DFT results

Br8 Ca1 Sr3 (I4/mmm, no. 139)
functional: r2SCAN+D3(BJ)-ATM
computed E_g: 4.7 eV

Al5 As1 P2 Sb2 (I-4m2, no. 119)
functional: GGA-PBEsol
computed E_g: 0.7 eV